Computed values

When Pd(001) on Al2O3(0001) (corundum structure) is calculated with r2SCAN+rVV10 (remark: this method failed a lab check: a work of adhesion's change between two substrates), the work of separation is 1.40 J/m², the work of adhesion (at most twice the metal's surface energy) is 1.40 J/m² and the contact angle is 110 degrees. When Pd on Al2O3 is measured, the work of adhesion is 0.735 J/m² (liquid metal, at metal's melting point).
We ran r2SCAN+rVV10 on Y (0001)/ML WSe2 and found that its unrelaxed work of separation is 1.92 J/m², its spacing is 2.42 Å, its work function of the contact is 3.34 eV and its change of vacuum level on adding the sheet is 1.08 eV.
When TiO2 (101) (P42/mnm) with a Bi2O2Te (112) overlayer, coincidence cell 2 is calculated with r2SCAN+rVV10, the work of separation is 0.438 J/m², the shortest distance across is 2.43 Å and the interface dipole is -0.283 eV.
When the junction between GaAsSb (Sb fraction 0.125) and GaAs on GaAs0.875Sb0.125(110) is calculated with HSE06+SOC, the electron barrier from the first layer into the second is -0.00163 eV, the hole barrier from the first layer into the second is 0.135 eV, the theoretical first layer's gap is 0.992 eV and the theoretical second layer's gap is 1.13 eV.
When NbS2/ML antimonene is calculated with r2SCAN+rVV10 with HSE06 band edges (remark: this method failed a lab check: a barrier's change between two contacts, against spectra), the electron barrier is 1.47 eV and the hole barrier is 0.00339 eV.
We ran r2SCAN+rVV10 with HSE06 band edges on the La2Hf2O7 (110)/KMgF3 (110) interface and found that its valence offset (film less substrate) is 3.48 eV and its conduction offset (film less substrate) is -0.416 eV.
When MgZn4Se5 (magnesium zinc selenide) (space group P3m1, #156) is calculated with DFT-HSE06, the theoretical least direct gap is 2.51 eV and the theoretical band gap with spin-orbit coupling is 2.37 eV.
When the a-Si0.6Sn0.4O2/GaN interface is calculated with DFT-r2SCAN (remark: a learned potential made the glass), the insulator density is 3.42 g/cm³ and the insulator's optical permittivity is 2.55.